With PBEsol, we obtain for the band of the O-H stretch of OH bonded to Hf (one mode per cell) on HfO$_2$ (amorphous, surface OH: 6.7 nm⁻²) (A$_{cell}$ = 1.2 nm²) (remark: such values missed their lab check in r2SCAN+rVV10; one small patch, and a learned potential made the glass) a vibrational frequency in the harmonic approximation of 3746 cm-1.